First-principles data

With HISS, we obtain for an O vacancy with extra H and F, near the a-HfO<sub>2</sub>/a-InGaZn<sub>4</sub>O<sub>7</sub> interface (0.6 Å into the amorphous InGaZn4O7 from interface 1) (remark: one site in one model; a metastable level in HSE06; the same calculation in HSE06 missed its lab check) a transition level above valence band of amorphous InGaZn4O7 (+1/0) of 1.20 eV.
With HISS, we obtain for Si_Zn-H complex near the a-Al<sub>2</sub>O<sub>3</sub>/a-InGaZn<sub>4</sub>O<sub>7</sub> interface (2.6 Å into the amorphous InGaZn4O7 from interface 1) (remark: one site in one model; a metastable level in HSE06; the glass itself may hold the carrier; the same calculation in HSE06 missed its lab check) a transition level above valence band of amorphous InGaZn4O7 (+2/+1) of 2.41 eV.